Computed values

With DD-PBE0 on HSE06 geometries, we obtain for a Cr substitutional on Hf in m-HfO2 (charge -1, spin 3/2, about C1 symmetry, nucleus: Hf with 7 O at 2.04 to 2.24 Å, 3.09 Å from the atom with the most spin) a site spin magnetisation (Voronoi-cell integration) of 0.002 electrons.
With DD-PBE0 on HSE06 geometries, we obtain for a Fe interstitial in zinc-blende Si0.5Ge0.5 (an ordered alloy, charge 0, spin 1, about Td symmetry, nucleus: Si with 4 Ge at 2.40 Å, 8.2 Å from the atom with the most spin, mean of 24 alike) a site spin magnetisation (Voronoi-cell integration) of -0.001 electrons.
With PBEsol on HSE06 geometries, we obtain for interstitial Os in diamond cubic Si [Fd-3m] (charge 0, spin 1, about Td symmetry, nucleus: Si with 4 Si at 2.32 to 2.39 Å and 1 Os at 2.45 Å, 2.45 Å from the atom with the most spin, mean of 4 alike) a site spin magnetisation (Voronoi-cell integration) of 0.137 electrons.
With DFT-HSE06, we obtain for As on Ga's site in zinc-blende GaAs [F-43m] (charge +1, spin 1/2, about Td symmetry, nucleus: Ga with 4 As at 2.44 to 2.47 Å, 2.47 Å from the atom with the most spin, mean of 12 alike) a site spin magnetisation (Voronoi-cell integration) of 0.006 electrons, a spin-up minus spin-down s occupation in the atom's PAW sphere of -0.001 electrons and a d-projected spin magnetization within the atom's PAW sphere of 0.003 electrons.
Calculations on the complex formed by a F interstitial and a C self-interstitial in 4H-SiC [P63mc, #186] (4H polytype, charge -2, spin 1/2, about Cs symmetry, nucleus: Si with 5 C at 1.90 to 1.93 Å, 1.93 Å from the atom with the most spin) with DD-PBE0 on HSE06 geometries yield a site spin magnetisation (Voronoi-cell integration) of 0.062 electrons.
With PBEsol on HSE06 geometries, we obtain for a Hf vacancy in HfSiO4 [I41/amd, #141] (charge -1, spin 1/2, about C1 symmetry, nucleus: Si with 4 O at 1.61 to 1.69 Å, 1.69 Å from the atom with the most spin) (remark: this charge is never the stable one) a site spin magnetisation (Voronoi-cell integration) of -0.004 electrons.
With DD-PBE0 on HSE06 geometries, we obtain for a silicon–nitrogen divacancy in beta-Si3N4 (charge 0, spin 1/2, on the N site with 3 Si at a mean 1.73 Å, about Cs symmetry, nucleus: Si with 4 N at 1.73 to 1.74 Å, 4.04 Å from the atom with the most spin, mean of 2 alike) a site spin magnetisation (Voronoi-cell integration) of 0.003 electrons.
With r2SCAN on HSE06 geometries, we obtain for La on Zr's site in HfZrO4 [Pc] (polar orthorhombic phase, Hf and Zr in alternate (001) planes, charge +1, spin 1, about C1 symmetry, nucleus: La with 8 O at 2.29 to 3.00 Å, part of the defect, 4.72 Å from the atom with the most spin) (remark: a lower, rearranged state exists; the defect's images may have set the spin's place) a site spin magnetisation (Voronoi-cell integration) of 0.045 electrons.
With DFT-HSE06, we obtain for C on N's site in Si2N2O [Cmc21] (charge 0, spin 1/2, about C1 symmetry, nucleus: Si with 1 O at 1.62 Å, 2 N at 1.72 to 1.73 Å and 1 C at 1.81 Å, 1.81 Å from the atom with the most spin) a site spin magnetisation (Voronoi-cell integration) of 0.015 electrons, a spin-up minus spin-down s occupation in the atom's PAW sphere of -0.004 electrons, a PAW-sphere p spin population of the atom of -0.005 electrons and a d-projected spin magnetization within the atom's PAW sphere of 0.007 electrons.
Calculations on the complex formed by an O vacancy and a Sn substitutional on Si in alpha-quartz SiO2 (charge +1, spin 1/2, about C1 symmetry, nucleus: Sn with 3 O at 1.93 to 1.95 Å, part of the defect and with the most spin) with r2SCAN on HSE06 geometries (remark: this charge is never the stable one) yield a site spin magnetisation (Voronoi-cell integration) of 0.611 electrons.
With DFT-HSE06, we obtain for an oxygen divacancy in hexagonal La2O3 [P-3m1, #164] (charge -2, spin 1, on the O site with 6 La at a mean 2.73 Å and the O site with 4 La at a mean 2.39 Å, about Cs symmetry, nucleus: La with 6 O at 2.41 to 3.05 Å, with the most spin) a site spin magnetisation (Voronoi-cell integration) of 0.484 electrons, a spin-up minus spin-down s occupation in the atom's PAW sphere of 0.008 electrons, a PAW-sphere p spin population of the atom of 0.020 electrons, a d-projected spin magnetization within the atom's PAW sphere of 0.166 electrons and a f-orbital spin population in the atom's PAW sphere of 0.021 electrons.
Calculations on the O–vacancy pair in diamond (C) (charge -2, spin 1, about Cs symmetry, nucleus: C with 3 C at 1.49 to 1.50 Å, 2.69 Å from the atom with the most spin, mean of 2 alike) with r2SCAN on HSE06 geometries yield a site spin magnetisation (Voronoi-cell integration) of 0.501 electrons.
With r2SCAN on HSE06 geometries, we obtain for an oxygen divacancy in α-Al2O3 [R-3c, #167] (charge -1, spin 1/2, about Ci symmetry, nucleus: Al with 5 O at 1.88 to 1.98 Å, 2.86 Å from the atom with the most spin, mean of 2 alike) a site spin magnetisation (Voronoi-cell integration) of 0.021 electrons.
Calculations on an O vacancy in rutile SnO2 [P42/mnm, #136] (charge +1, spin 1/2, about C2v symmetry, nucleus: Sn with 6 O at 2.05 to 2.09 Å, 4.82 Å from the atom with the most spin, mean of 4 alike) with DD-PBE0 on HSE06 geometries yield a site spin magnetisation (Voronoi-cell integration) of 0.002 electrons.
Calculations on a Fe substitutional on Ga in ZnGaInO4 [P2/m, #10] (Ga and Zn ordered in rows, charge 0, spin 5/2, about Cs symmetry, nucleus: Fe with 5 O at 1.89 to 2.17 Å, part of the defect and with the most spin) with PBEsol on HSE06 geometries yield a site spin magnetisation (Voronoi-cell integration) of 3.975 electrons.
Calculations on interstitial H next to interstitial H in rutile TiO2 [P42/mnm] (charge +1, spin 1/2, about C1 symmetry, nucleus: Ti with 6 O at 1.87 to 2.03 Å, 2.87 Å from the atom with the most spin) with DFT-HSE06 (remark: this charge is never the stable one) yield a site spin magnetisation (Voronoi-cell integration) of 0.072 electrons, a spin-up minus spin-down s occupation in the atom's PAW sphere of 0.001 electrons and a d-projected spin magnetization within the atom's PAW sphere of 0.072 electrons.